First-principles data

4H-SiC, Cl-Sc pair (Cl_C–Sc_Si), 4H polytype, charge +1, spin 1/2, on the quasi-cubic site of C and the quasi-cubic site of Si, about Cs symmetry, nucleus: Si with 4 C at 1.88 to 1.90 Å, 3.31 Å from the atom with the most spin by hybrid DFT (HSE06) => net spin within the atom's Voronoi cell 0.019 electrons, PAW-sphere s spin population of the atom 0.009 electrons, N_p↑ − N_p↓ in the atom's PAW sphere 0.007 electrons
A-La2O3, Al-vacancy pair (Al_La–V_O), charge -2, spin 1, on the O site with 4 La at a mean 2.39 Å, about C1 symmetry, nucleus: La with 6 O at 2.38 to 2.84 Å, with the most spin by PBEsol on HSE06 geometries (remark: the ground state is unsure; probably depends on the cell's size) => net spin within the atom's Voronoi cell 0.167 electrons
quartz (SiO2) (P3_221, No. 154), Mg-K pair (Mg_Si–K_i), charge 0, spin 1/2, about C1 symmetry, nucleus: Si with 4 O at 1.59 to 1.66 Å, 3.65 Å from the atom with the most spin by r²SCAN on HSE06 geometries (remark: HSE06, which gave the structure, may spread the hole too far) => net spin within the atom's Voronoi cell 0.006 electrons
baddeleyite-type HfO2, Sc-Ti pair (Sc_Hf–Ti_Hf), charge 0, spin 1/2, about C1 symmetry, nucleus: Hf with 7 O at 2.03 to 2.22 Å, 2.15 Å from the atom with the most spin by r²SCAN on HSE06 geometries (remark: a lower, rearranged state exists) => net spin within the atom's Voronoi cell -0.013 electrons
GaN, Si-N pair (Si_Ga–N_i), charge +1, spin 1/2, about Cs symmetry, nucleus: Ga with 4 N at 1.96 Å, 2.9 Å from the atom with the most spin by hybrid DFT (HSE06) => net spin within the atom's Voronoi cell 0.002 electrons, PAW-sphere s spin population of the atom -0.001 electrons, N_p↑ − N_p↓ in the atom's PAW sphere -0.001 electrons, integrated d spin density inside the atomic PAW sphere 0.001 electrons
monoclinic ZrO2 (P21/c), Hf on Zr's site next to Y on Zr's site, charge +1, spin 1, about C1 symmetry, nucleus: Zr with 7 O at 2.09 to 2.18 Å, 2.18 Å from the atom with the most spin by PBEsol on HSE06 geometries => net spin within the atom's Voronoi cell -0.023 electrons
HfZrO4 (Pc, No. 7), Sc-Si pair (Sc_Hf–Si_Hf), polar orthorhombic phase, Hf and Zr in alternate (001) planes, charge 0, spin 1/2, about C1 symmetry, nucleus: Hf with 7 O at 2.10 to 2.23 Å, 3.63 Å from the atom with the most spin by DD-PBE0 on HSE06 geometries (remark: a lower, rearranged state exists) => net spin within the atom's Voronoi cell -0.001 electrons
zinc-blende GaP (F-43m), Cd on Ga's site next to Zn on Ga's site, charge -1, spin 1/2, about Cs symmetry, nucleus: P with 2 Ga at 2.31 Å, 1 Zn at 2.36 Å and 1 Cd at 2.55 Å, with the most spin by DD-PBE0 on HSE06 geometries => net spin within the atom's Voronoi cell 0.261 electrons